Simulation summary

compound & system & method & Mo-O bond distance to the departing ligand in the reactant complex [Å] & total Mayer-Wiberg bond order to the leaving ligand & relaxed stretching force constant of the bond being broken [N/m] & net Bader charge on the leaving group in the reactant [e] & non-ZPE-corrected dissociation energy to fragments in their unrelaxed geometries [kJ mol⁻¹] \\
\hline
gas-phase reaction Mo(OEt)4 → Mo(OEt)3 + OEt & - & PBE0-D3(BJ) & 1.939 & 0.84 & 318 & -0.57 & 340 \\
the gas-phase reaction MoO(OiPr)4 → MoO(OiPr)3 + OiPr & - & PBE0-D3(BJ) & 1.903 & 0.78 & 296 & -0.53 & 397 \\
gas-phase reaction Mo(OH)6 → Mo(OH)5 + OH & - & PBE0-D3(BJ) & 1.947 & 0.80 & 268 & -0.55 & 347 \\
gas-phase reaction Mo(OH)4 → Mo(OH)3 + OH & - & PBE0-D3(BJ) & 1.933 & 0.90 & 335 & -0.58 & 363 \\
gas-phase reaction MoCl4(thf)2 → MoCl4(thf) + THF & thf: tetrahydrofuran & PBE0-D3(BJ) & 2.055 & 0.48 & 179 & 0.15 & 181 \\
gas-phase reaction MoCl5(OiPr) → MoCl5 + OiPr & - & PBE0-D3(BJ) & 1.789 & 1.19 & 455 & -0.23 & 320 \\